DFT-HSE06 predicts that Sb on Se's site in cristobalite-like GeSe2 [I-42d] (remark: not checked against measurements) has a highest stable defect charge state of 1 e and a lowest stable defect charge state of -1 e. transition-state theory on optB88-vdW//r2SCAN+rVV10 predicts that the reaction [C2H3O2]* + RuCpEt(CO)2 → [C2H3O2]Ru(C5H5)Et(CO)* + CO (RuCpEt(CO)2 = dicarbonyl(cyclopentadienyl)(ethyl)ruthenium) at a full inhibitor layer of acetic acid (bound by AcOH → C2H3O2* + ½ H2; 7.6 per nm²) on bare (0001) face of ruthenium (surface cell area 1.57 nm², p = 10 Pa) (remark: not checked against measurements; a higher saddle may lie on the way; an unconfirmed saddle; with estimated vibrations) has an Arrhenius activation energy of the surface reaction starting from the adsorbed state at 250 °C of 2.86 eV, a log10 of the rate constant from the adsorbed state in s⁻¹ at 250 °C of -16.6, a base-10 logarithm of the reverse rate coefficient in s⁻¹ at 250 °C of 6.9 and a decadic logarithm of the reaction probability per incident molecule at 250 °C of -29.8. DFT-r2SCAN predicts that diffusion of the Si vacancy along the (114)[1-10] symmetric tilt grain boundary in C11b MoSi2 (remark: not checked against measurements) has a defect segregation energy, E_seg, from the MoSi2 bulk to the boundary (negative for attraction) of -2.53 eV. DFT-r2SCAN predicts that boron at the Σ5 (001) twist grain boundary in body-centered cubic molybdenum (1 solute atom per 0.99 nm²) (remark: not checked against measurements) has a free-surface segregation energy, ΔE_seg^FS, relative to interstitial solute in bulk Mo, for the lowest-energy site on either fracture surface (negative = segregation favored) of -3.10 eV. DFT-r2SCAN predicts that the inversion domain boundary of the type IDB* on (10-10) in BeO [P63mc] (under 2% tensile biaxial strain in the plane) has a normal displacement across the fault (positive for expansion) of 0.015 Å. DFT-r2SCAN gives a Zn atom (bonded to 3 O; to 4 O without the defect; 2.42 Å from the defect) at interstitial H (charge -1; as a hydroxyl; nearest metals Zn at 2.4 Å, Zn at 2.6 Å, Zn at 2.6 Å, Ga at 2.7 Å and In at 2.7 Å) in amorphous phase of In-Ga-Zn-O with 1:1:4 cation stoichiometry (remark: such values missed their lab check; a learned potential made the glass; the structure isn't a minimum in HSE06; it may ionize in a larger cell; metals trap two of the electrons, and in HSE06 such forms are almost never as stable as charge +1) a nuclear quadrupole coupling constant C_Q of ⁶⁷Zn of 29.0 MHz and a quadrupole asymmetry parameter η of 0.83. r2SCAN+rVV10 gives Pca2₁ ZrO2 ((111) film, biaxial in-plane strain of +1%) an average effective coordination number of Zr of 6.7, a mean bond length of zirconium atoms of 2.152 Å, an average effective coordination number of O of 3.4 and a mean bond length of oxygen atoms of 2.151 Å. HSE06 ΔSCF predicts that a Zr atom (bonded to 6 O at 2.00 to 2.23 Å; 1.2 Å into the orthorhombic Hf0.5Zr0.5O2 from the interface) in a stack of orthorhombic Hf0.5Zr0.5O2(100) slab supported on non-crystalline SiO2 (remark: atoms' shifts narrowly missed their lab check; one small model of the interface; the alloy is an ordered stand-in) has a ΔEB(Zr 3d) relative to the average in the orthorhombic Hf0.5Zr0.5O2 interior of -0.25 eV. DFT-r2SCAN gives Mo on Pb's site in Pb2ZrTiO6 [R3m] (on the 3a site with 9 O neighbours at a mean 2.77 Å) a Bader charge of the Mo atom in charge state +4 of 2.78 e, a Bader charge of the Mo atom in charge state +3 of 2.45 e, a Bader charge of the Mo atom in charge state +2 of 2.20 e, a Bader charge of the Mo atom in charge state +1 of 1.84 e, a Bader charge of the Mo atom in charge state -1 of 1.16 e and a Bader charge of the Mo atom in charge state -2 of 0.94 e. r2SCAN+rVV10//rev-vdW-DF2 predicts that CHNH2* dissociation into CNH2* and H* on the Si-terminated C49-TiSi2(021) surface (a < c < b) (remark: the same calculation in rev-vdW-DF2 missed its lab check) has an activation energy (Ea) relative to the adsorbed reactant state of 0.96 eV. a collision-limit estimate on PBE0-D3(BJ) predicts that the gas-phase reaction Rh(EtCp)(chd) → Rh(EtCp) + chd (chd: 1,3-cyclohexadiene) (remark: not checked against measurements) has an upper-limit estimate of log10(k∞ / s⁻¹) at T = 200 °C of -15.3, an upper-limit estimate of log10(k∞ / s⁻¹) at T = 300 °C of -8.9 and an upper-limit estimate of log10(k∞ / s⁻¹) at T = 400 °C of -4.4. DFT-HSE06 gives the Bi adatom defect in free-standing monolayer GaS (remark: such values missed their lab check) a (0/+1) CTL above the VBM of 1.30 eV, a (0/+1) CTL below the CBM of 1.93 eV and a CTL (+1/0) w.r.t. vacuum of -5.47 eV.